{"formula": "a free-standing (100) film of 6 cation layers cut from polar orthorhombic (Pca21) Hf0.5Zr0.5O2", "case": "polar axis c, Hf and Zr in alternate planes, with 1 H2O taken up on each face per 26 Å² cell", "xc": "r²SCAN+rVV10", "remark": "not checked against measurements", "avg. O bond length (O CN = 2, positive polar face) [angstrom]": 2.00, "⟨q_Bader⟩ of O_2c at the positive polar surface [e]": -1.25, "avg. O bond length (O CN = 3, positive polar face) [angstrom]": 2.14, "⟨q_Bader⟩ of O_3c at the positive polar surface [e]": -1.35, "mean length of the bonds from OH to its 2 coordinating metal ions at the positive polar termination [angstrom]": 2.15, "mean atoms-in-molecules (AIM) charge of OH shared by 2 cations on the positively poled face [e]": -0.68}